Calculated properties

Compound; Symmetry; System; Method; Remark; Result
Ni6Si6Zr; P6/mmm; -; GFN1-xTB (tight binding); -; lowest optical-branch frequency at the BZ center (negative for an imaginary mode) -109.2 1/cm
AgNaSe; P4/nmm; ε_biax = +1.5% in the (001) plane, all other strains zero; DFT-LDA; -; lowest optical-branch frequency at the BZ center (negative for an imaginary mode) 55.96 1/cm
FeSbTa; F-43m; in the VFeSb lattice; DFT (PBEsol); -; lowest optical-branch frequency at the BZ center (negative for an imaginary mode) 215.4 1/cm
HfMo4N6Zr; R3; -; PET-OMat-S (machine-learned potential); -; lowest optical-branch frequency at the BZ center (negative for an imaginary mode) 130.0 1/cm
cubic O3SrTi; Pm-3m; at a pressure of 4 GPa; r2SCAN meta-GGA; -; lowest optical-branch frequency at the BZ center (negative for an imaginary mode) 112.2 1/cm
InO3Sc; R3c; -; DFT (PBEsol); -; "lowest optical-branch frequency at the BZ center (negative for an imaginary mode) 140.8 1/cm; direction-averaged optical dielectric constant 4.800; zero-frequency electronic refractive index (directional average) 2.191; optical birefringence (extraordinary minus ordinary) -0.069"
AsCuIn2S2; I-4m2; in the CuIn2SbS2 lattice; PBE+D3(BJ); doubtful: differences from other cells or methods may come from unequal k-meshes, smearings or other settings; lowest optical-branch frequency at the BZ center (negative for an imaginary mode) -34.91 1/cm
stibnite (S3Sb2); -; in the Sb2Se3 lattice; PBE+D3(BJ); -; lowest optical-branch frequency at the BZ center (negative for an imaginary mode) 10.14 1/cm
zinc-blende GaP; F-43m; +0.8% biaxial strain in the (001) plane; MACE-MPA-0 (machine-learned potential); -; lowest optical-branch frequency at the BZ center (negative for an imaginary mode) 325.7 1/cm
As2GaIn; P3m1; (11-20) in-plane biaxial strain of +0.75%; r2SCAN meta-GGA; -; lowest optical-branch frequency at the BZ center (negative for an imaginary mode) 47.84 1/cm
MoSi4Ti3; Pmmm; ε_biax = -2.25% in the (010) plane, all other strains zero; DFT (PBEsol); -; lowest optical-branch frequency at the BZ center (negative for an imaginary mode) 67.45 1/cm
cubic Laves phase Al2Sc; -; -; r2SCAN meta-GGA; -; lowest optical-branch frequency at the BZ center (negative for an imaginary mode) 175.6 1/cm
Nb4Se3; R-3m; -; PET-OMat-S (machine-learned potential); -; lowest optical-branch frequency at the BZ center (negative for an imaginary mode) -88.88 1/cm
O6PbSr2Zr; Fm-3m; -; r2SCAN meta-GGA; -; lowest optical-branch frequency at the BZ center (negative for an imaginary mode) -186.8 1/cm
CdRh2O4; Fd-3m; on the lattice of ZnRh2O4; DFT (PBE); -; "lowest optical-branch frequency at the BZ center (negative for an imaginary mode) 129.3 1/cm; optical birefringence (extraordinary minus ordinary) 0.000"
BiCs2S6Ta; Fm-3m; -; PET-OMAD-S (machine-learned potential); -; lowest optical-branch frequency at the BZ center (negative for an imaginary mode) -74.89 1/cm
YIn2N3; P-3m1; -; DFT (PBEsol); -; lowest optical-branch frequency at the BZ center (negative for an imaginary mode) 101.2 1/cm
Ag2AuNi3; P-3m1; -; MACE-MPA-0 (machine-learned potential); -; lowest optical-branch frequency at the BZ center (negative for an imaginary mode) 60.65 1/cm
cubic O2Zr; Fm-3m; at a pressure of 16 GPa; DFT (PBEsol); -; lowest optical-branch frequency at the BZ center (negative for an imaginary mode) 306.2 1/cm
IrO8Ta3; P2/m; -; PET-OMat-S (machine-learned potential); -; lowest optical-branch frequency at the BZ center (negative for an imaginary mode) 62.93 1/cm
AlGaSb2; P-4m2; -; r2SCAN meta-GGA; -; lowest optical-branch frequency at the BZ center (negative for an imaginary mode) 64.71 1/cm
AlGaO3; R3c; -; DFT (PBEsol); -; "lowest optical-branch frequency at the BZ center (negative for an imaginary mode) 189.2 1/cm; direction-averaged optical dielectric constant 3.801; zero-frequency electronic refractive index (directional average) 1.950; optical birefringence (extraordinary minus ordinary) -0.029"
Si2Th3; P4/mbm; (100) in-plane biaxial strain of -2%; SevenNet-l3i5 (machine-learned potential); -; lowest optical-branch frequency at the BZ center (negative for an imaginary mode) 55.72 1/cm
Sn2GeSe6; P-31m; +1.2% biaxial strain in the (0001) plane; DFT-LDA; -; lowest optical-branch frequency at the BZ center (negative for an imaginary mode) 54.87 1/cm
Ba2O6SnTi; Fm-3m; (001) in-plane biaxial strain of +1.2%; PET-OMat-S (machine-learned potential); -; lowest optical-branch frequency at the BZ center (negative for an imaginary mode) 113.0 1/cm
Hf2KLaO6; Amm2; -; MACE-MPA-0 (machine-learned potential); -; lowest optical-branch frequency at the BZ center (negative for an imaginary mode) -30.93 1/cm
HfO4Zr; P-4m2; -; PET-OMat-S (machine-learned potential); -; lowest optical-branch frequency at the BZ center (negative for an imaginary mode) 73.43 1/cm
SnO; Pmn21; -3% biaxial strain in the (010) plane, other dimensions held; DFT-LDA; -; lowest optical-branch frequency at the BZ center (negative for an imaginary mode) 98.47 1/cm
alpha-NiS; -; -; PET-OMat-S (machine-learned potential); -; lowest optical-branch frequency at the BZ center (negative for an imaginary mode) 100.0 1/cm
Cd3S4Zn; P-43m; at a pressure of 3 GPa; DFT-LDA; -; lowest optical-branch frequency at the BZ center (negative for an imaginary mode) 48.25 1/cm
HfW; Pm-3m; (110) in-plane biaxial strain of +2.4%; DFT-LDA; -; lowest optical-branch frequency at the BZ center (negative for an imaginary mode) 147.3 1/cm
GaAl3N4; P3m1; -; DFT (PBEsol); -; "lowest optical-branch frequency at the BZ center (negative for an imaginary mode) 129.7 1/cm; direction-averaged optical dielectric constant 4.837; zero-frequency electronic refractive index (directional average) 2.199; optical birefringence (extraordinary minus ordinary) 0.045"